formula  symmetry  method  result  expt.
Ti3InC2  P63/mmc  DFT-r2SCAN  theoretical density 5.84 g cm⁻³; energy relative to competing phases -16 meV/atom; crystal binding energy relative to isolated atoms 6.17 eV per atom; Fermi-level density of states 0.27 per eV per atom  -
CuPr₂Rh₂  Cmce, orthorhombic  DFT-r2SCAN  theoretical density 8.77 g cm⁻³; energy relative to competing phases -14 meV/atom; Fermi-level density of states 0.60 per eV per atom  -
IrO₉V₃  C2/c, monoclinic  DFT-r2SCAN  theoretical density 4.07 g cm⁻³; energy relative to competing phases 3 meV/atom; crystal binding energy relative to isolated atoms 5.76 eV per atom  -
BrITl  Pnna, orthorhombic  r²SCAN+rVV10  theoretical density 5.81 g cm⁻³; crystal binding energy relative to isolated atoms 2.35 eV per atom  -
CuNi3O6  P-1  DFT-r2SCAN  theoretical density 5.47 g cm⁻³; energy relative to competing phases 27 meV/atom; crystal binding energy relative to isolated atoms 4.44 eV per atom; Fermi-level density of states 0.16 per eV per atom  -
BaMn₂O₄  Pbcn, orthorhombic  r²SCAN+U  theoretical density 5.18 g cm⁻³; energy relative to competing phases 4 meV/atom  -
Sc3Ru2Ge3  Cmcm  DFT-r2SCAN  theoretical density 6.52 g cm⁻³; energy relative to competing phases 48 meV/atom; crystal binding energy relative to isolated atoms 5.35 eV per atom; Fermi-level density of states 0.37 per eV per atom  -
BeHg₃Te₄  P-43m, cubic  r²SCAN+rVV10  theoretical density 7.44 g cm⁻³; energy relative to competing phases 28 meV/atom; crystal binding energy relative to isolated atoms 2.21 eV per atom  -
BeHg₂MgO₄  I-42m, tetragonal  DFT-r2SCAN  theoretical density 8.19 g cm⁻³; energy relative to competing phases 202 meV/atom; crystal binding energy relative to isolated atoms 3.70 eV per atom  -
BaNNi  Pnma, orthorhombic  DFT-r2SCAN  theoretical density 5.86 g cm⁻³; energy relative to competing phases -46 meV/atom; crystal binding energy relative to isolated atoms 4.42 eV per atom; Fermi-level density of states 0.12 per eV per atom  -
ZrO2  Pca21  r²SCAN+rVV10  theoretical density 6.03 g cm⁻³; energy relative to competing phases 11 meV/atom; crystal binding energy relative to isolated atoms 7.68 eV per atom  ZrO2 (phase not stated): density = 6.1 g/cm³ (ceramic, approximate value), cohesive energy = 7.7 eV per atom (heat of atomization, solid oxide)
AgAu₇  Fm-3m, cubic  DFT-r2SCAN  theoretical density 17.57 g cm⁻³; energy relative to competing phases 1 meV/atom; crystal binding energy relative to isolated atoms 3.35 eV per atom; Fermi-level density of states 0.25 per eV per atom  -
orthorhombic AgInS₂  -  DFT-r2SCAN  theoretical density 4.83 g cm⁻³; energy relative to competing phases -31 meV/atom; crystal binding energy relative to isolated atoms 3.37 eV per atom  AgInS2 (chalcopyrite, I-42d): density = 5 g/cm³ (X-ray)
Al₅Ti₄  I4/mmm, tetragonal  DFT-r2SCAN  theoretical density 3.76 g cm⁻³; energy relative to competing phases 65 meV/atom; crystal binding energy relative to isolated atoms 4.46 eV per atom; Fermi-level density of states 0.78 per eV per atom  -
Ca3V2O8  C2/m  DFT-r2SCAN  theoretical density 3.46 g cm⁻³; energy relative to competing phases 0 meV/atom; crystal binding energy relative to isolated atoms 6.02 eV per atom  Ca3V2O8 (II, trigonal, R3c): density = 3.172 g/cm³
BC₄LiN₄  P-43m, cubic  r²SCAN+rVV10  theoretical density 1.24 g cm⁻³; energy relative to competing phases 464 meV/atom; crystal binding energy relative to isolated atoms 5.82 eV per atom  density = 1.228 g/cm³ (cubic, calculated from X-ray cell)